With DFT (r2SCAN), we obtain for the Ga$_\text{Zn}$–W$_\text{In}$ complex in GaInO$_{4}$Zn (P2/m) (alloy with ordered site occupancy) (remark: Ga_Zn–W_In(+4) may not be converged; W_In(+3) may not be converged) a binding energy (positive if they attract) (Ga_Zn(+1) + W_In(+3) → Ga_Zn–W_In(+4)) of -0.76 eV.

Calculations on Be on Ga's site next to Ca on Ga's site in beta-Ga2O3 (C2/m) with DFT (r2SCAN) yield a binding energy (positive if they attract) (Be_Ga(0) + Ca_Ga(0) → Be_Ga–Ca_Ga(0)) of 0.69 eV, a binding energy (positive if they attract) (Be_Ga(0) + Ca_Ga(-1) → Be_Ga–Ca_Ga(-1)) of 0.43 eV and a binding energy (positive if they attract) (Be_Ga(-1) + Ca_Ga(-1) → Be_Ga–Ca_Ga(-2)) of -0.24 eV.

With hybrid DFT (HSE06), we obtain for F on O's site next to Mg on Hf's site in HfO2 (Pca21) (remark: the host may rearrange around F_O–Mg_Hf(+1); the host may rearrange around Mg_Hf(0)) a binding energy (positive if they attract) (F_O(+1) + Mg_Hf(0) → F_O–Mg_Hf(+1)) of 0.67 eV.

With DFT (r2SCAN), we obtain for the C$_\text{Si}$–Li$_\text{i}$ complex in alpha-quartz O$_{2}$Si (P3$_{2}$21) (remark: C_Si–Li_i can rearrange into a lower defect; the host may rearrange around Li_i(-1)) a binding energy (positive if they attract) (C_Si(0) + Li_i(-1) → C_Si–Li_i(-1)) of 2.40 eV.

With hybrid DFT (HSE06), we obtain for the N$_\text{O}$–F$_\text{i}$ complex in m-O$_{2}$Zr (remark: N_O–F_i(+6) can rearrange into a lower defect; the host may rearrange around N_O–F_i(+6); N_O–F_i(+6) may not be converged; N_O–F_i can rearrange into a lower defect; F_i(+1) can rearrange into a lower defect; F_i can rearrange into a lower defect) a binding energy (positive if they attract) (N_O(+5) + F_i(+1) → N_O–F_i(+6)) of 1.60 eV.

With DFT (r2SCAN), we obtain for the Ge$_\text{Si}$–Zn$_\text{Si}$ complex in c-Si a binding energy (positive if they attract) (Ge_Si(0) + Zn_Si(0) → Ge_Si–Zn_Si(0)) of 0.08 eV, a binding energy (positive if they attract) (Ge_Si(0) + Zn_Si(-1) → Ge_Si–Zn_Si(-1)) of 0.08 eV and a binding energy (positive if they attract) (Ge_Si(0) + Zn_Si(-2) → Ge_Si–Zn_Si(-2)) of 0.05 eV.

With DFT (r2SCAN), we obtain for the Si$_\text{In}$–Zn$_\text{In}$ complex in c-In$_{2}$O$_{3}$ a binding energy (positive if they attract) (Si_In(+1) + Zn_In(0) → Si_In–Zn_In(+1)) of 0.28 eV and a binding energy (positive if they attract) (Si_In(+1) + Zn_In(-1) → Si_In–Zn_In(0)) of 0.52 eV.

Calculations on the C$_\text{Al}$–Ga$_\text{Al}$ complex in alpha-Al$_{2}$O$_{3}$ (R$\bar{3}$c) with hybrid DFT (HSE06) (remark: C_Al–Ga_Al(-1) has rearranged away from the named sites) yield a binding energy (positive if they attract) (C_Al(-1) + Ga_Al(0) → C_Al–Ga_Al(-1)) of 0.41 eV.